First-principles data

formula & space group & case & functional & remark & maximum zone-center phonon frequency (no LO-TO splitting) [cm-1] \\
\hline
orthorhombic In$_3$NPAs & Imm2 & - & PBEsol+D3(BJ) & without LO-TO splitting & 416 \\
TiSnSe$_4$ & - & sheet, both in-plane lattice constants changed by +0.75% & PET-OMat-S (machine-learned potential) & without LO-TO splitting & 264 \\
tetragonal ordered Li$_3$OCl$_{0.5}$Br$_{0.5}$ & P4/mmm & - & r2SCAN+D4 & doubtful; without LO-TO splitting & 609 \\
cubic nickel disilicide (NiSi$_2$) & Fm-3m & (001)-plane biaxial strain: +2.4% & MACE-MPA-0 (machine-learned potential) & without LO-TO splitting & 291 \\
cubic Li$_3$Zn & Fm-3m & - & vdW-DF2 & without LO-TO splitting & 379 \\
InAlN2 & P3m1 & -3% uniaxial strain along [0001] & PBEsol & without LO-TO splitting & 728 \\
inverse Heusler Mn$_2$CoAl & F-43m & - & PBEsol & doubtful; without LO-TO splitting & 381 \\
CaAuAs & P63/mmc & -1% biaxial strain in the (10-10) plane & PET-OMat-S (machine-learned potential) & without LO-TO splitting & 210 \\